Bi substituting for Mo in BaMoO3 [P63/mmc] (1 in 8) was studied in DFT (r2SCAN), where its DOS within ~0.4 eV of EF equals 0.372 states/eV per atom. Within DFT-PBEsol, the (100) face of BaRu2Ge2 [Fddd, No. 70] (11.0 Å film) is found to have a surface energy γ of 1.43 J/m^2. Cu2CrSiSe4 [Fmm2] was studied in DFT (r2SCAN) (remark: doubtful), where its largest local magnetic moment (spin contribution) equals 3.826 μ_B. Within rev-vdW-DF2, the (10-10) face of hexagonal Ti3Sn (10.1 Å film) is found to have a theoretical electronic band gap of 0.00 eV. A neutral antimony-on-lutetium antisite defect in LuBa₂SbO₆ [Fm-3m] (40-atom cell) was studied in DFT (r2SCAN), where its average outward displacement of the defect's nearest neighbors equals 0.014 Å and its maximum host-atom displacement equals 0.014 Å. Cd on the Ni site (Cd_Ni) in Ni2In3 [P-3m1, No. 164] (1 in 12) was studied in AM05, where its DOS within ~0.4 eV of EF equals 0.325 states/eV per atom. Within AM05, Sn on the B site (Sn_B) in CuBC4N4 [P-43m, No. 215] (1 in 4) is found to have a theoretical largest gap near EF of 2.678 eV and a theoretical HOMO-LUMO gap of 0.000 eV. Within DFT (r2SCAN), Al on the Si site (Al_Si) in zircon-type HfSiO4 (16.7% Al) is found to have a unit-cell parameter a of 6.568 Å, a lattice constant c of 6.017 Å, a mean dopant-site bond length (CN = 4) of 1.722 Å and an atomic volume change ΔΩ/Ω0 of 1.217 %. The (10-10) face of FeCo5 [P-62m, No. 189] (3.7 Å film) was studied in hybrid DFT (HSE06) (remark: doubtful: the cells may be in different spin or electronic states, so their differences needn't come from the stated change), where its WF equals 4.29 eV. La4ZnAl2 [R-3m, No. 166] was studied in HISS, where its DOS within ~0.2 eV of EF equals 0.778 states/eV per atom. Within hybrid DFT (HSE06), a neutral vacancy on the Zr sublattice (V_Zr) (17-fold site) in Zr5Ge3O [P63/mcm, No. 193] (36-atom cell, from the pure elements) (remark: doubtful: it includes the strain energy of another functional's geometry) is found to have an E_form of 2.83 eV. Within r2SCAN+D3(BJ)-ATM+SOC, Sn on the Sb site (Sn_Sb) in MgCuSb [Pnma, No. 62] (1 in 16) is found to have a DOS within ~0.4 eV of EF of 0.134 states/eV per atom. Within r2SCAN+D3(BJ), SrPtO3 [R-3, No. 148] is found to have a formation enthalpy of -1.64 eV/atom. A neutral vacancy on the Cu sublattice (V_Cu) (site 2 of 2) in kesterite-type Cu2ZnSnS4 (32-atom cell) was studied in DFT (r2SCAN), where its average outward displacement of the defect's nearest neighbors equals -0.050 Å and its maximum host-atom displacement equals 0.076 Å. Within hybrid DFT (HSE06), Mg8LaAg4 [I4/mmm] is found to have a formation enthalpy of -0.20 eV/atom. Ba4Pd2TeS [Imma] was studied in hybrid DFT (HSE06), where its theoretical electronic band gap equals 0.79 eV. Within DFT (r2SCAN), the (100) face of Sc5GeS5 [C2/m, No. 12] (11.0 Å film) is found to have a WF of 3.61 eV. The (001) surface of HgP2 [P43212] (14.7 Å film) was studied in DFT-PBEsol, where its electron affinity equals 3.57 eV. Within DFT (r2SCAN), a neutral vacancy on the Ni sublattice (V_Ni) in AgNiPtO4 [Imma, No. 74] (28-atom cell, from the pure elements) (remark: doubtful) is found to have an E_form of 4.26 eV. Within MGGAC, In6As5Sb [P-1, No. 2] is found to have a DOS within ~0.4 eV of EF of 0.413 states/eV per atom. Within SOGGA, a neutral F interstitial defect (F_i) in CdGa2Se2Te2 [P1, No. 1] (35-atom cell, from the pure elements) (remark: doubtful: it includes the strain energy of another functional's geometry) is found to have an E_form of -1.65 eV. A neutral F interstitial defect (F_i) in MgCd2Zn3S6 [Cm, No. 8] (36-atom cell, from the pure elements) was studied in r2SCAN+rVV10 (remark: doubtful: it includes the strain energy of another functional's geometry), where its E_form equals -2.19 eV. The (11-20) surface of CsPbBiCl6 [P312] (14.6 Å film) was studied in PBEsol+D3(BJ) (remark: doubtful: it includes the strain energy of another functional's geometry), where its surface energy γ equals 0.25 J/m^2. The (100) surface of LaNb2Al4 [I4/mmm] (10.5 Å film) was studied in DFT (r2SCAN), where its mean nearest-neighbour (NN) spacing equals 2.755 Å, its distance between the top and bottom atomic planes of the slab equals 9.588 Å and its shortest interatomic distance equals 2.647 Å.